{"formula": "Cd₂MgS₃", "sg": "Cm", "case": "V_S⁰ (site 3 of 6), 36-atom cell", "xc": "hybrid DFT (HSE06)", "theoretical maximum gap around the Fermi energy [eV]": 2.870, "theoretical energy gap between occupied and unoccupied states [eV]": 2.870}
{"formula": "MgCuSb", "sg": "Cmc21", "case": "Se substituting for Sb, 1 in 8", "xc": "TASK", "mean density of states in a window of roughly ±0.4 eV centred on E_F [states/eV per atom]": 0.141}
{"formula": "Sr3Ca5", "sg": "R-3m", "xc": "hybrid DFT (HSE06)", "mean density of states in a window of roughly ±0.4 eV centred on E_F [states/eV per atom]": 0.911}
{"formula": "AlCu₅Pt₆", "sg": "Cmmm", "case": "(010) surface plane, 17.6 Å film", "xc": "hybrid DFT (HSE06)", "work function φ [eV]": 5.1}
{"formula": "Mo2IrCo", "sg": "P4/mmm", "case": "(110) surface, 3.8 Å film", "xc": "MS0", "theoretical bandgap energy [eV]": 0.0}
{"formula": "Li8NbO6", "sg": "R-3", "case": "S substituting for O, 16.7% S", "xc": "DFT-PBEsol", "remark": "doubtful: a missing or small moment may come from starting with too little spin, or none", "mean density of states in a window of roughly ±0.4 eV centred on E_F [states/eV per atom]": 0.370}
{"formula": "Rb2TiF5", "sg": "Immm", "case": "(010) surface, 9.5 Å film", "xc": "DFT (LDA)", "work function φ [eV]": 2.5}
{"formula": "PtAg2", "sg": "P2/m", "xc": "hybrid DFT (HSE06)", "remark": "doubtful: it includes the strain energy of another functional's geometry", "formation enthalpy [eV/atom]": 0.0}
{"formula": "Ti₃Zr₃GeSi₂", "sg": "P6̄2m", "xc": "DFT (r2SCAN)", "volume [Å^3/atom]": 18}
{"formula": "Ga₂Cs₂P₂O", "sg": "C2/m", "xc": "OFR2", "average electron effective mass [m_e]": 0.33}
{"formula": "YAuAl", "sg": "Pnma", "case": "Ga substituting for Au, 1 in 8", "xc": "DFT (r2SCAN)", "cell length a [angstrom]": 7.208, "b [angstrom]": 4.446, "cell parameter along the c axis [angstrom]": 7.760, "mean dopant–neighbour distance over the 4 closest atoms [angstrom]": 2.695, "per-atom volume change ΔV/V_0 [%]": -0.082}
{"formula": "VHf₆Sb₂", "sg": "P6̄2m", "xc": "DFT (LDA)", "remark": "doubtful: it includes the strain energy of another functional's geometry", "formation enthalpy [eV/atom]": -0.4}